Calculated properties

The point defect Cu_Au in Ti3Co2Au3 (space group P-62m, no. 189) (1 in 9) was studied in hybrid DFT (HSE06), where its density of states within about 0.4 eV of the Fermi energy equals 0.385 states/eV per atom.
Ge substituting for Ga (next to 2 N) in Ga3NAs2 (space group C2221) (1 in 12) was studied in PBEsol+D3(BJ) (remark: doubtful: it includes the strain energy of another functional's geometry), where its substitution energy equals 1.3 eV.
Within rev-vdW-DF2, HfZr3Sb2P2 (space group Cm) is found to have a calculated energy band gap of 0.0 eV.
The point defect Zr_V (next to 3 F and 3 O) in V4O3F5 (space group Imm2, no. 44) (1 in 12) was studied in DFT (r2SCAN), where its unit-cell edge length a equals 6.158 angstrom, its lattice parameter b equals 6.872 angstrom, its lattice constant c equals 6.520 angstrom, its average distance from the impurity site to the 6 nearest atoms equals 2.080 angstrom and its atomic volume change ΔΩ/Ω0 equals 2.750 %.
Within hybrid DFT (HSE06), Hf4PdPtNi2Si4 (space group Pm, no. 6) is found to have an electron band mass of 0.66 m0.
The point defect Pd_Cu in Cu2Al3 (space group P-3m1, no. 164) (1 in 12) was studied in DFT (PBEsol) (remark: doubtful), where its substitution energy equals -1.7 eV.
The point defect I_Te in Y2TeS (space group R3m, no. 160) (1 in 13) was studied in OFR2 (remark: doubtful: it includes the strain energy of another functional's geometry), where its substitution energy equals 1.1 eV.
Ge substituting for In in AuCu4In (space group F-43m) (1 in 4) was studied in AM05 (remark: doubtful: it includes the strain energy of another functional's geometry), where its substitution energy equals 0.6 eV.